optB88-vdW//rev-vdW-DF2 predicts that the reaction Mo(CH2CHCH2)Cp(CO)2(g) + 3/2 (CH3)2NNH2(g) → Mo(s) + 13/6 CH3CHCH2(g) + 3/2 CH3NCH2(g) + 3/2 HCN(g) + 2 CO(g) (remark: this method missed its lab check, putting depositions too far uphill) has an E_elec(products) − E_elec(reactants) of 3.27 eV, a Gibbs free energy of reaction at 200 °C and 1 bar partial pressure of each gas of -0.97 eV, a Gibbs free energy of reaction at 300 °C and 1 bar partial pressure of each gas of -1.77 eV and a Gibbs free energy of reaction at 400 °C and 1 bar partial pressure of each gas of -2.55 eV.

RPBE//rev-vdW-DF2 predicts that the reaction 1/2 [RuCl2(CO)3]2(g) + HCHO(g) → Ru(s) + 4 CO(g) + 2 HCl(g) (remark: this method missed its lab check, putting depositions too far uphill) has an E_elec(products) − E_elec(reactants) of 2.99 eV, a Gibbs free energy of reaction at 200 °C and 1 bar partial pressure of each gas of -0.46 eV, a Gibbs free energy of reaction at 300 °C and 1 bar partial pressure of each gas of -1.10 eV and a Gibbs free energy of reaction at 400 °C and 1 bar partial pressure of each gas of -1.74 eV.